First-principles data

[r2SCAN meta-GGA] Rh-for-Al substitution at the coincidence-site-lattice interface of RhAl(110) with O-terminated α-quartz SiO2(0001), substituting on the most compressed Al site, one antisite atom per 1.25 nm², matched at 10:6 surface cells, rotated by 0°, SiO2 strained by 0.9% and -1.1% (remark: not checked against measurements; an idealized interface, with no sites tried inside the SiO2; the partner has distorted): impurity segregation energy with respect to a substitutional lattice site in bulk RhAl (negative if bound) = 2.67 eV
[r2SCAN meta-GGA] Cl substituting for Al at the Σ5 (310)[001] symmetric tilt grain boundary in CsCl-type RhAl, substituting for Al 1.2 Å from the boundary plane, one solute atom per 0.84 nm² (remark: not checked against measurements): impurity segregation energy with respect to a substitutional lattice site in bulk RhAl (negative if bound) = -1.47 eV